{"formula": "NaSrAlH2F4", "sg": "P3", "xc": "r2SCAN+rVV10", "net magnetic moment [μB per atom]": 0.00}